Crystal; Case; Theory; Remark; Result
clean (110) surface of InP; "reaction CBr4(g) → CBr3* + Br* (dissociative adsorption; CBr3 goes to the P atom and Br to the In atom) at two top atoms that surface each other across a trough (bare In and bare P), 1.47 nm² cell"; r²SCAN+rVV10; this method missed its lab check on barriers; "activation energy with respect to the adsorbed reactant 0.52 eV; apparent activation energy (TS relative to the separated reactants) -0.23 eV; energetic span of the reaction path (largest rise from any state to a later one) 0.52 eV"
H-covered Si(111) with one adatom bound to each topmost Si; etch step (*Si)Si(OH)3 + HCl(g) → *SiH + SiCl(OH)3(g) (HCl breaking the last Si-Si back bond), 1.15 nm² cell; RPBE//r²SCAN+rVV10; r2SCAN+rVV10 missed its lab check on barriers; "reaction barrier measured from the adsorbed initial state 1.50 eV; E(TS) − E(separated reactants) 1.43 eV; reverse activation barrier with respect to the adsorbed final state 2.34 eV"
bare Si(001)-2×1 surface; "reaction SiH3CH3(g) → SiH2CH3* + H* (dissociative adsorption; SiH2CH3 goes to the Sn atom and H to the Si atom) at the two atoms of one dimer (bare Si and bare Sn), 2.36 nm² cell"; r²SCAN+rVV10; "this method missed its lab check on barriers; the saddle covers only part of the step"; "activation energy with respect to the adsorbed reactant 0.27 eV; apparent activation energy (TS relative to the separated reactants) -0.37 eV"
a-SiO2 with a surface OH coverage of 4.1 per nm²; "reaction MeSH → SMe* + H* (by S-H scission, opening one of the surface's Si-O bonds; MeSH = methanethiol), 1.45 nm² cell"; HSE06-D3(BJ)//r²SCAN+rVV10; "r2SCAN+rVV10 missed its lab check on barriers; a lower path may exist; one patch of a glass that a learned potential made; the slab has a lower form"; "energy barrier with respect to the adsorbed state 1.82 eV; apparent barrier (transition state vs. separated reactants) 1.06 eV"
clean W(110); "reaction BuPO3H2 → C4H10O3P* + H* (by C-H scission; BuPO3H2 = butylphosphonic acid), 1.13 nm² cell"; optB88-vdW//r²SCAN+rVV10; r2SCAN+rVV10 missed its lab check on barriers; "energy barrier with respect to the adsorbed state 0.89 eV; apparent barrier (transition state vs. separated reactants) -0.94 eV"
a-Si3N4 slab terminated by NH2 (4.3 nm⁻²) and NH (4.3 nm⁻²); reaction N-H* + SiMe2(C2H4CF3)(NMe2) → N-SiMe2(C2H4CF3)* + HNMe2 (SiMe2(C2H4CF3)(NMe2) = (dimethylamino)dimethyl(3,3,3-trifluoropropyl)silane), 1.16 nm² cell; optB88-vdW//r²SCAN+rVV10; "r2SCAN+rVV10 missed its lab check on barriers; its edge-sharing tetrahedra may be unusually reactive; one patch of a glass that a learned potential made; the slab has a lower form"; "energy barrier with respect to the adsorbed state 1.36 eV; apparent barrier (transition state vs. separated reactants) 0.30 eV"
clean (100)-oriented TiN surface; "reaction Ru(EtCp)2 → C14H17Ru* + H* (by C-H scission, on the surface's metal atoms; Ru(EtCp)2 = bis(ethylcyclopentadienyl)ruthenium) at a full inhibitor layer of butanethiol (bound by BuSH → C4H9S* + ½ H2; 5.6 per nm²), 1.78 nm² cell"; optB88-vdW//r²SCAN+rVV10; "not checked against measurements; from a constrained structure, not a true saddle; its electronic state is in doubt; the inhibitors move aside, over an unknown barrier; the reference layer relaxed to a lower form"; energy barrier with respect to the adsorbed state 4.19 eV
bare WC(0001), ending in W; etch step SF6(g) → 3 F (each on 1 W) + SF3 (near the surface, with no covalent bond to it), where the SF3 is held as a cation (SF6 breaking its S-F bond), 0.88 nm² cell; RPBE//r²SCAN+rVV10; not checked against measurements; "reaction barrier with respect to the adsorbed reactant 0.37 eV; energy of the transition state relative to the isolated reactants 0.54 eV; E_b,rev 3.74 eV; effective barrier, defined as the largest rise from any state to a later state 0.54 eV"
hydroxyl-terminated β-Ga2O3(010), 5.8 terminal OH and 5.8 bridging OH per nm²; reaction O-H* + SnI4 → O-SnI3* + HI (first ligand exchange), 1.37 nm² cell; HSE06-D3(BJ)//r²SCAN+rVV10; "r2SCAN+rVV10 missed its lab check on barriers; a higher saddle may lie on the way"; "activation barrier relative to an intermediate 1.00 eV; apparent activation energy (TS relative to the separated reactants) -0.74 eV; reverse barrier from an intermediate 0.93 eV; ΔE‡_overall, largest rise from any state to a subsequent one, desorption step included 1.49 eV"
otherwise clean Ge(001)-2×1 with an in-plane strain of −1.5%; reaction H* + H* → H2(g) (recombinative desorption) at neighbouring atoms of two dimers in one row (Ge-H and Ge-H), 2.48 nm² cell; HSE06-D3(BJ)//r²SCAN+rVV10; r2SCAN+rVV10 missed its lab check on barriers; "energy barrier 1.56 eV; E_b,rev referenced to the adsorbed products 0.73 eV"
otherwise hydrogen-covered silicon (001)-(2×1) surface; reaction Br* + H* → HBr(g) (recombinative desorption) at the two atoms of one dimer (Ge-Br and Ge-H), 2.36 nm² cell; HSE06-D3(BJ)//r²SCAN+rVV10; "r2SCAN+rVV10 missed its lab check on barriers; the saddle may be that of another motion"; "energy barrier 2.01 eV; E_b,rev referenced to the adsorbed products 0.05 eV; ΔE‡_overall, largest rise from any state to a subsequent one, desorption step included 2.42 eV"
(0001) surface of fluorinated α-Al2O3, 10.2 F atoms/nm²; ligand transfer F* + TiCl4 → Cl* + TiFCl3, which hands Cl to a top Al atom (originally bonded to 2 O and 2 F), 1.37 nm² cell; ωB97M-V//r²SCAN+rVV10; "r2SCAN+rVV10 missed its lab check on barriers; a higher saddle may lie on the way; a lower path may exist; the starting site has a lower form"; "reaction barrier with respect to the adsorbed reactant 0.02 eV; energy of the transition state relative to the isolated reactants -0.83 eV; reverse barrier height referenced to the adsorbed products 0.20 eV; max_(i<j) (E_j − E_i) along the reaction path, including desorption 0.96 eV"
bare Cu(111); "reaction [C5H7O2]* + Hf(NMe2)4 → NMe2* + [C5H7O2]Hf(NMe2)3* (Hf(NMe2)4 = tetrakis(dimethylamido)hafnium) at a full inhibitor layer of acetylacetone (enol) (bound by Hacac → C5H7O2* + ½ H2; 2.7 per nm²), 1.48 nm² cell"; optB88-vdW//r²SCAN+rVV10; "not checked against measurements; an unconfirmed saddle; includes a rearrangement of the surface"; energy barrier with respect to the adsorbed state 0.80 eV
hydroxylated MgO(111), with 13.1 bridging OH per nm²; etch step *Mg + *OH + HCl(g) → *Mg-Cl + H2O(g) (HCl turning OH into H2O), 0.91 nm² cell; r²SCAN+rVV10; "not checked against measurements; a barrierless path may exist; a higher saddle may lie on the way; the saddle covers only a later part of the step; the saddle may be that of another motion"; "reaction barrier relative to the initial structure of the pathway 0.98 eV; E(TS) − E(separated reactants) -0.12 eV; ΔE_overall (maximum of later-state minus earlier-state energy, incl. desorption) 0.98 eV"
hydroxylated monoclinic ZrO2(-111) facet bearing 4.5 bridging OH groups per square nanometer; reaction Mo(CO)6 → Mo(CO)5* + CO, 1.33 nm² cell; r²SCAN+rVV10; this method missed its lab check on barriers; "energy barrier with respect to the adsorbed state 1.03 eV; apparent barrier (transition state vs. separated reactants) 0.31 eV"
otherwise clean GaN(11-20); "reaction H2O(g) + H* → OH* + H2(g) (exchange with a surface group; the molecule's H atom bonds to the surface group's H atom, and the rest of the molecule stays on the surface) at a surface Ga atom, 1.14 nm² cell"; r²SCAN+rVV10; "not checked against measurements; the barrier may be largely the molecule's release from another site"; "ΔE‡ relative to the adsorbed reactants 1.83 eV; ΔE‡ relative to separated reactants 0.05 eV; reverse activation barrier E_a,r with respect to the adsorbed products 0.79 eV"
H-passivated Ge0.875Sn0.125(001)-2×1, except at the reaction site, pseudomorphic to Ge with −1.9% in-plane strain; reaction Ge2H6(g) → GeH3* + GeH3* (dissociative adsorption) at the two atoms of one dimer (bare Ge and bare Ge), 2.56 nm² cell; r²SCAN+rVV10; "this method missed its lab check on barriers; one random arrangement of the alloy"; "activation energy with respect to the adsorbed reactant 0.59 eV; apparent activation energy (TS relative to the separated reactants) 0.04 eV; energy barrier of the reverse step 2.05 eV; energetic span of the reaction path (largest rise from any state to a later one) 0.59 eV"
clean Ru(0001); "reaction SiMe3(OMe) → C4H11OSi* + H* (by C-H scission; SiMe3(OMe) = methoxytrimethylsilane), 1.01 nm² cell"; r²SCAN+rVV10; this method missed its lab check on barriers; "energy barrier with respect to the adsorbed state 0.38 eV; apparent barrier (transition state vs. separated reactants) -0.67 eV"
Mo(110) with 0.9 O per nm² on its terrace; etch step *Mo + *O → MoO(g) (the Mo is an adatom, and takes O from the terrace), 1.12 nm² cell; r²SCAN+rVV10; "not checked against measurements; a higher saddle may lie on the way"; "reaction barrier 0.96 eV; reverse barrier height referenced to the adsorbed products 0.51 eV"
OH-terminated amorphous HfO2 (6.7 OH/nm²); reaction O-H* + Hf(NMe2)4 → O-Hf(NMe2)3* + HNMe2 (first ligand exchange), 1.19 nm² cell; rev-vdW-DF2//r²SCAN+rVV10; "r2SCAN+rVV10 missed its lab check on barriers; a barrierless path may exist; a lower path may exist; one patch of a glass that a learned potential made"; "activation energy with respect to the adsorbed reactant 0.37 eV; apparent activation energy (TS relative to the separated reactants) -1.46 eV; E_b,rev referenced to the adsorbed products 1.23 eV; ΔE‡_overall, largest rise from any state to a subsequent one, desorption step included 0.94 eV"